First-principles data

HSE06 on r2SCAN geometries predicts that ZnO (P63mc) at a doping level of 1.2×10²¹ cm⁻³ (2.78% substitution of Zn by Re) (q = 0 dopants in a periodic supercell, undoped-host r2SCAN lattice parameters, 1 site symmetry, scalar-relativistic) (remark: not checked against measurements; another form is close in energy, and other methods may prefer it) has a band-center energy of the second-lowest Re d level in the minority-spin conduction band, referenced to the VBM of 5.65 eV, a minimum of the second-lowest minority-spin Re d-derived conduction-band level relative to the valence band maximum of 5.53 eV, a top of the second-lowest minority-spin Re d level in the conduction band above the valence band edge of 5.87 eV, an occupation of the second-lowest minority-spin Re d level in the CB of 0.0 % and a percentage of the second-lowest minority-spin Re d level in the conduction band localized on Re of 44 %.